zirconium monophosphide (space group R3m), neutral Zr_i, 28-atom cell, P-rich by AM05 (remark: doubtful: it includes the strain energy of another functional's geometry) -> E_f 5.9 eV
In3Ga2AsSb4(100) (space group Imm2), 4.4 Å film by AM05 -> E_vac − E_VBM 4.7 eV
Zr2AuAg(110) (space group P4mm), 4.9 Å film by DFT (r2SCAN) -> near-Fermi-level density of states (DOS, window half-width ≈ 0.2 eV) 1.059 states/eV per atom
Be3HgTe3S (space group R3m) by hybrid DFT (HSE06) -> ρ 5.785 g/cm^3, avg. NN distance r_NN 2.343 Å, lattice constant a 8.031 Å, unit-cell parameter c 9.906 Å, average distance from Te to its 4 nearest neighbors 2.533 Å, average distance from S to its 4 nearest neighbors 2.300 Å
Ni7As2Te(100) (space group I4/mmm), 3.8 Å film by DFT (r2SCAN) -> avg. NN distance r_NN 2.329 Å, z_max − z_min of the slab's atomic positions 2.727 Å, shortest nearest-neighbor distance 2.257 Å
Mg2TiSn (space group P4/mmm), Pb_Mg, 1 in 16 by HSE12 -> near-Fermi-level density of states (DOS, window half-width ≈ 0.4 eV) 0.378 states/eV per atom
Ru2Al3 (space group I4/mmm), Ti substituting for Al (next to 6 Al and 8 Ru), 1 in 15 by DFT (r2SCAN) -> near-Fermi-level density of states (DOS, window half-width ≈ 0.4 eV) 0.289 states/eV per atom
Na3Ca2BiO6 (space group Fddd) by DFT (PBEsol) -> formation energy -2.0 eV atom⁻¹